Simulation summary

TiV2MoO6 (titanium vanadium molybdenum oxide) [R3, rhombohedral], +1.2% equibiaxial strain in (11-20) | MS-B86bl (remark: doubtful) | total magnetic moment per atom: 0.2 μ_B/atom
Be2SnGeP4 [I-4, tetragonal] | PBEsol | electron effective mass m*: 0.33 m0
ZrSnO4 [Cmmm], at 4 GPa | HISS | minimum optical phonon frequency ω_min at the Γ point (imaginary modes negative): 122.4 1/cm
HfAu intermetallic [P4/nmm, tetragonal] | MACE-MPA-0 (machine-learned potential) | minimum optical phonon frequency ω_min at the Γ point (imaginary modes negative): 94.03 1/cm
Ba3PtO4 (barium platinum oxide) [I4/mmm, tetragonal], +1% (001) biaxial strain, out-of-plane dimension fixed | DD-r²SCANH | calculated energy band gap: 3.7 eV
Zr6IrPd intermetallic [I4/mmm, tetragonal] | r²SCAN | atomic volume: 21 Å^3/atom
Zr4CN3 [Pm, monoclinic] | r²SCAN+SOC | ΔH_f: -1.4 eV atom⁻¹
CSi13 [R3m, rhombohedral] | PET-OMat-S (machine-learned potential) | minimum optical phonon frequency ω_min at the Γ point (imaginary modes negative): 67.91 1/cm
Co4Ni5 intermetallic [I4/mmm, tetragonal] | LDA | average DOS within approximately ±0.2 eV of the Fermi level: 1.056 states/eV per atom | spin polarization around the Fermi energy: -67.68 % | largest on-site spin moment: 1.579 Bohr magnetons
NbS (niobium sulfide) [I41md, tetragonal] | SCAN+rVV10 | average DOS within approximately ±0.2 eV of the Fermi level: 0.526 states/eV per atom | Fermi velocity averaged over the Fermi surface: 4.856 10⁵ m/s
BaGaSiF [P4/nmm] | r²SCAN+D3(BJ)-ATM+SOC | atomic volume: 21 Å^3/atom
RbKCa2Sb2 (rubidium potassium calcium antimonide) [P4mm, tetragonal] | HSE06 | calculated energy band gap: 2.1 eV
CaMgSn intermetallic [P4/nmm, tetragonal] | LDA | ΔH_f: -0.6 eV atom⁻¹
Cs2TlGaCl6 (cesium thallium gallium chloride) [Fm-3m, cubic] | PBEsol | ΔH_f: -1.5 eV atom⁻¹
Na2LiInCl6 [R3] | TASK | calculated energy band gap: 5.6 eV
Rh4AgLi intermetallic [Pmmm, orthorhombic], +3.6% [010]/[001] shear strain | HSE06 | calculated energy band gap: 0.0 eV